Calculated properties

WC gives trigonal Fe2N (P-3m1) (remark: doubtful: it includes the strain energy of another functional's geometry) a ΔE relative to P-31m of 134.8 meV atom⁻¹.

DFT-LDA gives rhombohedral Cu8Ag (R-3) (remark: doubtful: it includes the strain energy of another functional's geometry) a ΔE relative to P-31m of 1.09 meV atom⁻¹.